C5 Si4 Sn1 (space group Cm, No. 8), neutral vacancy on the silicon sublattice (VSi) (site 4 of 4), 30-atom supercell
functional: PBEsol
net magnetic moment of the simulation cell (spin only): 2.002 μB
maximum local spin moment: 0.345 μB

Ba1 Ni1 Se2 (space group R$\bar{3}$m, No. 166), neutral vacancy on the nickel sublattice (VNi), 32-atom supercell
functional: PBEsol
remark: doubtful: the moment doesn't fit the electron count, so bands are partly filled on this k-mesh
net magnetic moment of the simulation cell (spin only): 2.813 μB
maximum local spin moment: 1.094 μB

CdMg4O5 (space group I-4m2), N substituting for O (site 3 of 3), 20% N
functional: r2SCAN
net magnetic moment of the simulation cell (spin only): 1 μB
maximum local spin moment: 0.700 μB

InGa3N4 (space group P3m1), Fe substituting for Ga (site 3 of 3), 1 in 12
functional: r2SCAN
net magnetic moment of the simulation cell (spin only): 5 μB
maximum local spin moment: 3.896 μB